Calculated properties

compound, system, functional, remark, "initial-state average ICOHP of the back bonds to Ge left unbroken, for surface Ge that gains 1 added Br neighbors [eV]", "⟨ICOHP⟩ of intact Ge–Ge backbonds, after modification, surface Ge with 1 added Br [eV]"
Br-exchanged Ge(100)-(2×1):H (one H per dimer atom) with 0.8 H per nm² converted to Br, lateral cell area of 1.28 nm², r2SCAN+rVV10, from a provisional projection, -5.08, -5.03